DFT results

Y5AlSb6 (R3) by r2SCAN → density 4.659 g/cm³, mean distance to the nearest neighbour 2.861 Å, lattice constant a 8.902 Å, lattice constant c 18.73 Å, mean distance from the Y site to its 4 nearest neighbours 3.042 Å
Mg2SnGeO6 (R3) by TM (remark: doubtful: the cell isn't fully relaxed) → hole mass (harmonic mean over directions) 1.853 m_e
Mg2CdHgTe4 (P3m1) by SevenNet-l3i5+D3(BJ) (machine-learned potential) → shear modulus (Hill average) 9.86 GPa, Young's modulus (Hill average) 27.18 GPa, elastic constant C11 49.75 GPa, elastic constant C12 33.05 GPa, elastic constant C13 27.65 GPa, elastic constant C33 60.43 GPa
Ga3Al2PAs4 (R3m) by PBEsol → theoretical smallest direct gap 1.042 eV
SnCo3Ge2 (P6/mmm) by HSE03 → theoretical band gap 0.00 eV
Ga3GeSe2 (Immm) by optB86b-vdW → theoretical band gap 0.00 eV
NiSi (Pmmn), shear strain of +2.25% between the [001] and [010] directions by PBEsol → lowest optical phonon at the zone centre (negative if imaginary) 181.8 cm⁻¹
Si3CGe2 (I-4m2), -3.6% [110] uniaxial strain by PBEsol (remark: without LO-TO splitting) → highest zone-center phonon 581 cm⁻¹
Sr2Ru4Si2AsP (Amm2) by PET-OMat-S (machine-learned potential) → bulk modulus 79 GPa
BaMg2As2O8 (R-3), 4.5 GPa by HSE06 → theoretical smallest direct gap 5.753 eV
NbPt3 (P6_3/mmc) by PET-OMat-S (machine-learned potential) → elastic constant C44 75.07 GPa, highest zone-centre vibration of the computed cell 175.2 cm⁻¹, Poisson's ratio (Hill average) 0.326, longitudinal speed of sound in a polycrystal 4.527 km/s, transverse speed of sound in a polycrystal 2.301 km/s, elastic Debye temperature 305.0 K
AlB2-type YSi2 by HSE06 → density of states within about 0.2 eV of the Fermi level 0.580 states/eV per atom, mean Fermi velocity 6.765 10⁵ m/s